{"formula": "γ′-Ni4N", "xc": "r2SCAN", "imaginary part of the interband dielectric function at 0.5 eV": 72, "imaginary part of the interband dielectric function at 0.75 eV": 45, "imaginary part of the interband dielectric function at 1 eV": 33, "imaginary part of the interband dielectric function at 1.25 eV": 20, "imaginary part of the interband dielectric function at 1.5 eV": 14, "imaginary part of the interband dielectric function at 2 eV": 9.5}
{"formula": "cubic Co2 Ge1 Mn1", "sg": "#225", "xc": "r2SCAN", "imaginary part of the interband dielectric function at 2 eV": 9.9}
{"formula": "rhombohedral Ni3 Pt2", "sg": "#166", "xc": "r2SCAN", "imaginary part of the interband dielectric function at 3 eV": 9.8, "imaginary part of the interband dielectric function at 5 eV": 5.2}